DFT results

transition-state theory with Eckart tunneling on PBE0-D3(BJ)//ωB97X-D3(BJ) gives MoOF4 + SiH4 → MoH(SiH3O)F4 (addition, gas phase) (remark: not checked against measurements; may be far slower at low pressure) a log10 of the rate constant in cm³ molecule⁻¹ s⁻¹ (100 °C, high-pressure limit) of -31.4, a log10 of the rate constant in cm³ molecule⁻¹ s⁻¹ (200 °C, high-pressure limit) of -27.5, a log10 of the rate constant in cm³ molecule⁻¹ s⁻¹ (300 °C, high-pressure limit) of -24.9 and a log10 of the rate constant in cm³ molecule⁻¹ s⁻¹ (400 °C, high-pressure limit) of -23.0.
transition-state theory with Eckart tunneling on r2SCAN-D4//ωB97X-D3(BJ) predicts that the gas-phase oxidative addition Pt(CH3)2(cod) + SiH4 → PtH(SiH3)(CH3)2(cod) (cod: 1,5-cyclooctadiene) (remark: the same calculation in ωB97M-V missed its lab check on rates; may be far slower at low pressure) has a log10 of the rate constant in cm³ molecule⁻¹ s⁻¹ (100 °C, high-pressure limit) of -22.8, a log10 of the rate constant in cm³ molecule⁻¹ s⁻¹ (200 °C, high-pressure limit) of -20.9, a log10 of the rate constant in cm³ molecule⁻¹ s⁻¹ (300 °C, high-pressure limit) of -19.7 and a log10 of the rate constant in cm³ molecule⁻¹ s⁻¹ (400 °C, high-pressure limit) of -18.7.